Simulation summary

r2SCAN+rVV10//rev-vdW-DF2 run on reaction cyclo[CH(SiCl3)CHCHCHCH]* → cyclo[CH(SiCl2)CHCHCHCH]* + Cl* on Si-terminated hexagonal MoSi2(10-11) (remark: not checked against measurements) finished: reaction energy (each species adsorbed separately) = -1.07 eV
RPBE//rev-vdW-DF2 run on the reaction CCHCHCHC* + O* → CCHCHCC* + OH* on Rh(211) (remark: not checked against measurements) finished: reaction energy (each species adsorbed separately) = 0.37 eV
optB88-vdW//rev-vdW-DF2 run on loss of one H atom from adsorbed CH₃C(O)O to the Ru(101̄1) surface, leaving CH₂C(O)O* and H* (remark: not checked against measurements) finished: reaction energy (each species adsorbed separately) = 0.01 eV
r2SCAN+rVV10 run on clean Mo(110) surface, reaction Ru(C6H6)(chd) → C12H13Ru* + H* (by C-H scission; Ru(C6H6)(chd) = (benzene)(1,3-cyclohexadiene)ruthenium), simulation cell cross-section 1.12 nm² (remark: not checked against measurements) finished: reaction energy (from the separated reactants to the adsorbed products, with the surface annealed) = -5.28 eV
rev-vdW-DF2 run on the reaction Zn(N(CH3)2)(C2H5)* → Zn(C2H5)* + N(CH3)2* on W(110) (remark: this method puts whole depositions too far uphill) finished: reaction energy (each species adsorbed separately) = -0.50 eV
r2SCAN+rVV10 run on a-TiO₂ with a surface OH coverage of 4.1 per nm², reaction O-H* + Ru(EtCp)2 → O-Ru(EtCp)* + EtCpH (Ru(EtCp)2 = bis(ethylcyclopentadienyl)ruthenium) at a full inhibitor layer of acetic acid (bound by AcOH + OH* → C2H3O2* + H2O; 4.1 per nm²), less one molecule per cell,, simulation cell cross-section 1.46 nm² (remark: not checked against measurements; one patch of a glass that a learned potential made; the separated products may be too high) finished: reaction energy (from the separated reactants to the separated products) = 1.67 eV
RPBE//rev-vdW-DF2 run on loss of one H atom from adsorbed COOH to the Cu(111) surface, leaving CO₂* and H* (remark: not checked against measurements) finished: reaction energy (each species adsorbed separately) = -0.89 eV
rev-vdW-DF2//r2SCAN+rVV10 run on a-SiO₂ with a surface OH coverage of 4.1 per nm², reaction O-H* + MoF6 → O-MoF5* + HF at a full inhibitor layer of butylphosphonic acid (bound by BuPO3H2 + OH* → PC4H10O3* + H2O; 3.4 per nm²), less one molecule per cell,, simulation cell cross-section 1.45 nm² (remark: not checked against measurements; one patch of a glass that a learned potential made; the slab has a lower form) finished: reaction energy (from the separated reactants to the adsorbed products) = 0.18 eV
optB88-vdW//rev-vdW-DF2 run on CH₃CH₂CH₂* ⟶ CH₃CH₂CH* + H* at the Ni-terminated (100) facet of δ-phase Ni₂Si (lattice constants b < a < c) (remark: not checked against measurements) finished: reaction energy (each species adsorbed separately) = 0.33 eV
HSE06-D3(BJ)//r2SCAN+rVV10 run on Si(100)-(2×1):F with one F per dimer atom, etch step (*Si)2(*SiF)SiF + F2(g) → (*Si)(*SiF)SiF2 + *SiF (F2 breaking the Si-Si back bond; biaxially strained by +2%), supercell cross-section 1.23 nm² (remark: not checked against measurements) finished: reaction energy (from the separated reactants to the product) = -7.04 eV
rev-vdW-DF2 run on the reaction SiI3* → SiI2* + I* on Si-terminated IrSi(011) (axes b < a < c) (remark: not checked against measurements) finished: reaction energy (each species adsorbed separately) = -0.77 eV
rev-vdW-DF2 run on SiCl₂OCH₃* → SiClOCH₃* + Cl* on the Si-terminated NbSi₂(101̄2) surface (remark: not checked against measurements) finished: reaction energy (each species adsorbed separately) = -0.15 eV